- quartz (silicon(IV) oxide) [P3₂21], B_Si–Sn_Si complex, charge -1, atom: O with 1 B at 1.48 Å and 1 Sn at 1.89 Å, 1.5 Å from the defect: r2SCAN ΔSCF (remark: such values missed their lab check) O 1s core-level binding energy shift from the defect-free crystal -2.45 eV, O 1s initial-state CLS vs. defect-free bulk -1.61 eV, final-state contribution to the O 1s core-level shift relative to the perfect crystal -0.84 eV
- AlN with 25% cation-site Sc doping in the layered-hexagonal (h-BN-type) phase, layers held planar, epitaxially strained to the (0001) plane of the wurtzite phase at +3% biaxial strain, single Al₃₆Sc₁₂N₄₈ SQS: DFT (LDA) (remark: not checked against measurements) a-axis lattice parameter 3.299 Å, lattice constant c 4.280 Å
- clean Ru(0001), tetrakis(dimethylamido)hafnium adsorbed on a full inhibitor layer of iodoethane (bound by EtI → C2H4* + I* + ½ H2; 2.5 per nm²), less one molecule per cell,, 1.57 nm² surface unit cell, gas-phase pressure of 10 Pa: transition-state theory on r2SCAN+rVV10 (remark: not checked against measurements; the inhibitors move aside, over an unknown barrier; with estimated vibrations) lg θeq for molecular adsorption at 250 °C, with no reactions considered -6.3
- amorphous gallium zinc oxide with an atomic Ga:Zn ratio of 1:5, Zn atom (bonded to 5 O at 1.95 to 2.31 Å), melt-quench model no. 2, without defects: DFT (r2SCAN) (remark: such values missed their lab check; a learned potential made the glass; the sign means little, as η is near 1) electric quadrupole interaction constant C_Q(⁶⁷Zn) -13.7 MHz, electric field gradient asymmetry parameter 0.96
- clean W(110), reaction Mo(PhEt)2 → C16H19Mo* + H* (by C-H scission; Mo(PhEt)2 = bis(ethylbenzene)molybdenum) at a full inhibitor layer of trimethoxy(propyl)silane (bound by Si(nPr)(OMe)3 → SiC5H13O2* + CH2O* + ½ H2; 2.0 per nm²), less one molecule per cell,, supercell area of 1.48 nm²: rev-vdW-DF2//r2SCAN+rVV10 (remark: not checked against measurements; from a constrained structure, not a true saddle; the reference layer relaxed to a lower form) TS energy relative to separated reactants -1.21 eV, activation barrier from the adsorbed state 0.01 eV, ETS(inhibited) − ETS(uninhibited), each at its best site 2.04 eV
- reaction Ni(Me-amd)2(g) + Si2H6(g) → NiSi2(s) + HMe-amd(g) + CH3NCCH2(g) + CH2NH(g) + 3 H2(g), HMe-amd: N,N'-dimethylacetamidine, Me-amd: N,N'-dimethylacetamidinate: RPBE//rev-vdW-DF2 (remark: this method missed its lab check, putting depositions too far uphill) reaction energy (electronic) -0.02 eV, free energy change of the reaction at 200 °C, 1 bar of each gas -2.74 eV, free energy change of the reaction at 300 °C, 1 bar of each gas -3.25 eV, free energy change of the reaction at 400 °C, 1 bar of each gas -3.76 eV
- In-Ga-Zn oxide (amorphous, 2:1:1 metal atomic ratio), O atom (bonded to 2 In, 1 Ga and 1 Zn at 1.88 to 2.31 Å), melt-quench model no. 6, without defects: DFT (r2SCAN) (remark: such values missed their lab check; a learned potential made the glass) ¹⁷O quadrupolar coupling constant C_Q 2.60 MHz, electric field gradient asymmetry parameter 0.83
- gaseous Ta(iPr)F4⁻, doublet, anion of: tetrafluoro(isopropyl)tantalum: ωB97X-D3(BJ) lowest Hirshfeld spin population on a single F atom 0.02, maximum Hirshfeld net spin (α − β) at any one fluorine centre 0.04
- CH₃O* dissociation to CH₃* + O* at the (111) surface of platinum: rev-vdW-DF2 (remark: not checked against measurements) ΔE_rxn (species adsorbed separately) -0.29 eV
- gas-phase ligand exchange Al(CH3CH(CH3)O)(CH3)2 + Si2H6 → AlH(CH3)2 + CH3CH(CH3)OSiH2SiH3: transition-state theory with Eckart tunneling on ωB97M-V//ωB97X-D3(BJ) (remark: not checked against measurements; overstated, as the saddle lies below the reactants) base-10 logarithm of the limiting high-pressure rate constant k∞ in cm³ molecule⁻¹ s⁻¹ at 100 °C -18.0, base-10 logarithm of the limiting high-pressure rate constant k∞ in cm³ molecule⁻¹ s⁻¹ at 200 °C -16.7, base-10 logarithm of the limiting high-pressure rate constant k∞ in cm³ molecule⁻¹ s⁻¹ at 300 °C -16.4, base-10 logarithm of the limiting high-pressure rate constant k∞ in cm³ molecule⁻¹ s⁻¹ at 400 °C -16.3
- CH₃N* → CH₃* + N* on Al/Ir-terminated IrAl(110): harmonic transition-state theory on r2SCAN+rVV10//rev-vdW-DF2 (remark: the same calculation in rev-vdW-DF2 missed its lab check on barriers) log10 k_fwd (s⁻¹) at 200 °C -6.8, log10 k_fwd (s⁻¹) at 300 °C -3.3, log10 k_fwd (s⁻¹) at 400 °C -0.8, log10 kb (s⁻¹ per site, unit coverages) at 300 °C -0.2
- H₂ on Rh(111) with 7.9 preadsorbed O atoms per nm², A = 1.01 nm²: rev-vdW-DF2 (remark: this method missed its lab check on clean surfaces) adsorption energy E_ads (negative = bound) -0.07 eV
- wz-GaN with a cation-site Sc concentration of 29.2%, 0 GPa, Ga₃₄Sc₁₄N₄₈ quasirandom supercell, single configuration, one polar domain: hybrid DFT (HSE06) (remark: not checked against measurements) elastic stiffness constant C11 300 GPa, elastic stiffness constant C12 138 GPa, elastic stiffness constant C13 120 GPa, elastic stiffness constant C33 261 GPa, elastic stiffness constant C44 83 GPa
- ZrCp(NMe2)3 adsorbed on TiN(111), with a full layer of O in the places of the next N, molecular adsorbate, areal density 0.68 nm⁻²: r2SCAN+rVV10 (remark: not checked against measurements; an idealized termination; a bond of the surface opens) adsorption energy (negative if bound) -2.11 eV
- aqueous Al(OH)F(H₂O)-OAl(OH)₂(H₂O) + H₃PO₄ reaction (Al–O cleavage, Al₂O₃ cluster model), 1 M etchant, 3 more waters treated explicitly, bond from the metal to the incoming group forms first: ωB97M-V/SMD//B3LYP-D4 (remark: this method missed its lab check; the change with temperature is unreliable; the metal has fewer neighbors than in many solids, so may react far more easily than its film; the metal may hold too few waters; ωB97M-V's barriers on metals are below measured ones; forms with a further bridge, which can be much lower, were left out) Gibbs free energy of activation ΔG‡ at 80 °C for the greatest climb from the reactants or any previously reached minimum 45.6 kJ mol⁻¹, log10(k_Eyring/s⁻¹) per bond at 80 °C with 1 mol/L etchant 6.1, Gibbs free energy of activation ΔG‡ at 160 °C for the greatest climb from the reactants or any previously reached minimum 45.0 kJ mol⁻¹, log10(k_Eyring/s⁻¹) per bond at 160 °C with 1 mol/L etchant 7.5
- solid Rh(C6H10O)(C5H5) (C6H10O has SMILES C=CCOCC=C), hypothetical molecular crystal isostructural with its cobalt counterpart, space group P21/c, 4 formula units per primitive cell: rev-vdW-DF2 ⟨Rh–C⟩ 2.198 Å, shortest non-bonded C...H distance between molecules 2.56 Å, shortest non-bonded O...H distance between molecules 2.46 Å, shortest intermolecular d(H···H) 2.21 Å, shortest non-bonded Rh...C distance between molecules 4.01 Å